First-principles data

GGA-PBEsol run on (10-10) BaCa2F6 surface in P-3m1, 3.5 Å thick finished: ionization potential = 7.9 eV